DFT results

DFT-PBE predicts that Ti₄WOsPd₂ (P4/mmm, #123) has a ΔHf of -0.5 eV per atom.